Within r2SCAN, the 17 O atoms (those within 4 Å of the defect) at an O vacancy holding one H (charge -1; as H on metal; the missing O was bonded to 2 Ga and 1 Zn; nearest metals Zn at 1.6 Å, Ga at 1.8 Å, Ga at 1.9 Å, Zn at 3.2 Å and In at 3.3 Å) in glassy InGaZnO₄ (remark: not checked against measurements; a learned potential made the glass; it may ionize in a larger cell; metals trap two of the electrons, and in HSE06 such forms are almost never as stable as charge +1; without the cell's charged background, about 0.2 eV higher per unit of positive charge) is found to have a mean initial-state O 1s core-level shift (CLS) in binding energy vs. the same atoms without the defect of -0.05 eV.